{"compound": "titanium trialuminide", "space_group": "I4/mmm", "system": "He trapped at a vacancy of Al, most stable Al vacancy site, He with 4 Ti and 8 Al neighbors", "method": "r2SCAN", "Bader charge on He [e]": -0.11, "V_Bader(He) [Å3]": 6.4}
{"compound": "titanium aluminide", "space_group": "P4/mmm", "system": "He trapped at a vacancy of Ti, He adjacent to 4 Ti and 8 Al", "method": "r2SCAN", "remark": "run without spin, though r2SCAN would give the crystal moments", "Bader charge on He [e]": -0.11, "V_Bader(He) [Å3]": 6.4}
{"compound": "NbAl3", "space_group": "I4/mmm", "system": "He trapped at a vacancy of Al, the lowest of the inequivalent Al sites, He next to 4 Nb and 8 Al", "method": "r2SCAN", "Bader charge on He [e]": -0.11, "V_Bader(He) [Å3]": 6.0}
{"compound": "amorphous TiSi2O6", "system": "one He atom, at one cell's lowest site, centred 3.2 Å from the nearest atom of the undisturbed glass, closest contact He to O 3.20 Å, at rest", "method": "r2SCAN+rVV10", "remark": "a learned potential made the glass", "He Bader charge [e]": -0.01, "Δr_max of the host atoms [Å]": 0.02, "glass deformation energy E_def [eV]": 0.00}
{"compound": "titanium monosilicide", "space_group": "Pnma", "system": "He trapped at a vacancy of Ti, He adjacent to 7 Si and 6 Ti", "method": "r2SCAN", "Bader charge on He [e]": -0.10, "V_Bader(He) [Å3]": 5.7}